With r²SCAN, we obtain for Al replacing Ga (site 2 of 2) in Ga2InN3 (P63mc) (1 of 12 replaced) a length of lattice vector a of 3.297 Å, a c-axis length of 16.23 Å, an average distance from the dopant site to its 4 nearest neighbors of 1.930 Å and a change in average atomic volume of -0.464 %.
With GGA-PBE, we obtain for Co2Mo2Si3Ti (Cmcm) a D(E) averaged from about 0.4 eV below to about 0.4 eV above EF of 0.521 states/eV per atom.